First-principles data

Formula & System & Functional & Remark & Result \\
\hline
amorphous HfAl2O5 & reaction Hf-O + H2O → Hf-OH + H-O of one molecule with one Hf-O bond, at one 3.89 Å bond picked for a low transition state and for a low product, with the attacked Hf bonded to 6 O, and the leaving O to 1 Al and 2 Hf at angles of 64°, 67° and 134° to the bond, before the molecule comes & r2SCAN+rVV10 & a learned potential made the glass & Bader charge of the attacked Hf 2.59 e; Bader charge of the leaving O -1.45 e \\
glassy HfSiO$_4$ & reaction Hf-O + H2 → Hf-H + H-O of one molecule with one Hf-O bond, at one 1.94 Å bond picked for a low transition state and for a low product, with the attacked Hf bonded to 7 O, and the leaving O to 2 Hf at an angle of 122° to the bond, before the molecule comes & r2SCAN+rVV10 & a learned potential made the glass & Bader charge of the attacked Hf 2.64 e; Bader charge of the leaving O -1.22 e \\
amorphous HfO2 & reaction Hf-O + NH3 → Hf-NH2 + H-O of one molecule with one Hf-O bond, at one 2.25 Å bond picked as typical, with the attacked Hf bonded to 6 O, and the leaving O to 3 Hf at angles of 106° and 140° to the bond, with the molecule beside it, before it reacts & r2SCAN+rVV10 & a learned potential made the glass; other bonds change too & Bader charge of the attacked Hf 2.63 e; Bader charge of the leaving O -1.28 e; Bader charge of the molecule's N -1.43 e; Bader charge of the transferred H 0.50 e \\